Calculated properties

| formula | symmetry | system | theory | volume [Å³ per atom] |
|---|---|---|---|---|
| tetragonal Sc2Ag3 | I4/mmm, No. 139 | at 7.5 GPa | r2SCAN | 17.9 |
| MgHg4STe4 | I-4m2 | -1.5% biaxial strain in the (001) plane | r2SCAN | 32.8 |